DFT results

## TaN (P6$_3$/mmc), (10$\bar{1}$0)-oriented surface, slab thickness = 5.1 Å
PBE results
electron work function: 4.46 eV
experiment: TaN (phase not stated): work function = 4.3 eV (film, approximate, gate metal)

## CdTe (P3m1), In$_{Cd}$, 1/18 substitution
PBEsol results
remark: doubtful
substitutional energy: 0.79 eV

## TiSeS (P$\bar{3}$m1), Cl$_{S}$, 1/8 substitution
LDA results
remark: doubtful
density of states within about 0.4 eV of the Fermi energy: 0.363 states/eV per atom

## TiHfSrBaO$_6$ (Pmmm)
PBEsol+U results
average electron effective mass: 0.65 m_e

## NbMo (Cmmm), (010) surface, 13.8 Å film
PBE results
electron work function: 4.49 eV

## ZrBr$_4$ (P2/c)
PBE+D3(BJ) results
remark: doubtful
average electron effective mass: 2.83 m_e

## Al$_4$As$_3$Sb (Pmm2)
GFN1-xTB (tight binding) results
average volume per atom: 22.5 Å³/atom

## kyanite (Al2SiO5) (P-1), Mg substituting for Al (site 2 of 4), 1 in 8
r2SCAN results
lattice parameter a: 5.618 angstrom
lattice parameter b: 7.156 angstrom
lattice constant c: 7.899 angstrom
average nearest-neighbor distance at the 6-coordinate dopant site: 2.025 angstrom
ΔV/V (per-atom volumes): 1.831 %

## Si4C3Ge (P-43m), B substituting for Si, 1 in 32
PBEsol results
remark: doubtful: it includes the strain energy of another functional's geometry
substitutional energy: 1.49 eV

## SnTiPb$_2$O$_6$ (Amm2), Va$_{O}^{0}$ (site 2 of 5), supercell size: 30 atoms, reference: pure elements
PBEsol results
defect formation enthalpy ΔH$_f$: 3.14 eV

## 3R-MoSSe (R3m), sheet, 2 layers
LDA results
reciprocal of the direction-averaged inverse hole effective mass: 0.974 m_e

## alpha-MgH$_2$ (P4$_2$/mnm), (001)-oriented surface, slab thickness = 4.5 Å
PBEsol+D3(BJ) results
ionization potential: 4.96 eV

## NiSi2 (P-3m1), (11-20) surface, 5.7 Å film
PBEsol results
remark: doubtful
density of states within about 0.2 eV of the Fermi energy: 0.296 states/eV per atom

## MgZnO2 (Pmn21), neutral Zn vacancy, under +0.8% of biaxial strain in the (001) plane ({0001} on the underlying hexagonal axes), 32-atom cell
PBE results
net magnetic moment of the simulation cell (spin only): 2 μ_B
maximum spin magnetic moment on a single atom: 0.303 μ_B

## HfSiO$_4$ (Cmmm), P$_{O}$ (next to 1 Si), P doping level: 25%
r2SCAN results
net magnetic moment of the simulation cell (spin only): 1 μ_B
maximum spin magnetic moment on a single atom: 0.423 μ_B

## Ni$_2$Pd (P$\bar{3}$m1)
EAM (force field) results
remark: without LO-TO splitting
highest-frequency Γ mode without LO–TO splitting: 259 cm^-1